Computed values

- MgAuGa2 in Cmcm: r²SCAN Vzz at the Au nucleus -4.51 ×10²¹ V/m², asymmetry parameter η of the Au EFG tensor 0.13
- Pt2SbTe2 in P63/mmc: r2SCAN+rVV10 Vzz at the Pt nucleus 5.36 ×10²¹ V/m², asymmetry parameter η of the Pt EFG tensor 0.00
- RhPtCu3 in C2/m: r²SCAN Vzz at the Pt nucleus -1.97 ×10²¹ V/m², asymmetry parameter η of the Pt EFG tensor 0.54
- CaPt2Zn3 in P6/mmm: r²SCAN Vzz at the Pt nucleus 2.59 ×10²¹ V/m², asymmetry parameter η of the Pt EFG tensor 0.00
- Sr2Au6GaSi in R-3m: r²SCAN Vzz at the Au nucleus -20.5 ×10²¹ V/m², asymmetry parameter η of the Au EFG tensor 0.35
- Ba6ZnN2 in C2/m: r2SCAN+rVV10 Vzz at the Zn nucleus -3.16 ×10²¹ V/m², asymmetry parameter η of the Zn EFG tensor 0.89, magnitude of the Zn quadrupole coupling constant 9.32 MHz, frequency of the uppermost Zn NQR line 2.51 MHz, Vzz at the N nucleus 1.26 ×10²¹ V/m², asymmetry parameter η of the N EFG tensor 0.76
- VCoIr2 in P4/mmm: r²SCAN Vzz at the Ir nucleus 11.8 ×10²¹ V/m², asymmetry parameter η of the Ir EFG tensor 0.18, magnitude of the Ir quadrupole coupling constant 233 MHz, frequency of the uppermost Ir NQR line 117 MHz
- HgCdGeO4 in Cmcm: r²SCAN Vzz at the Hg nucleus -45.1 ×10²¹ V/m², asymmetry parameter η of the Hg EFG tensor 0.49, magnitude of the Hg quadrupole coupling constant 422 MHz, frequency of the uppermost Hg NQR line 219 MHz
- LaOsSi3 in I4mm: r²SCAN Vzz at the Os nucleus -6.26 ×10²¹ V/m², asymmetry parameter η of the Os EFG tensor 0.00
- Ca5GaSi2 in I4/mcm: r²SCAN Vzz at the Ga nucleus -3.60 ×10²¹ V/m², asymmetry parameter η of the Ga EFG tensor 0.00, magnitude of the Ga quadrupole coupling constant 14.9 MHz, frequency of the uppermost Ga NQR line 7.45 MHz
- Ba2PdPt2 in Immm: r²SCAN Vzz at the Pt nucleus 31.4 ×10²¹ V/m², asymmetry parameter η of the Pt EFG tensor 0.88
- Fe2AuAl in I4/mmm: r²SCAN Vzz at the Au nucleus -23.0 ×10²¹ V/m², asymmetry parameter η of the Au EFG tensor 0.00, magnitude of the Au quadrupole coupling constant 304 MHz, frequency of the uppermost Au NQR line 152 MHz
- Ba8PtAgAu2 in P2/m: r²SCAN Vzz at the Pt nucleus -3.88 ×10²¹ V/m², asymmetry parameter η of the Pt EFG tensor 0.75, Vzz at the Au nucleus 4.86 ×10²¹ V/m², asymmetry parameter η of the Au EFG tensor 0.89
- BaPt2GaGe in P4/nmm: r²SCAN Vzz at the Ge nucleus -0.07 ×10²¹ V/m²
- BaHgO2 in R-3m: r²SCAN Vzz at the Hg nucleus -78.4 ×10²¹ V/m², asymmetry parameter η of the Hg EFG tensor 0.00
- La2Ir3PtAl4 in P-4m2: r²SCAN Vzz at the Pt nucleus 19.8 ×10²¹ V/m², asymmetry parameter η of the Pt EFG tensor 0.00